Simulation summary

Calculations on CsCl-type MnRh with r2SCAN yield an E_FM − E_min (minimum over collinear and non-collinear orders) of 1 meV per magnetic atom.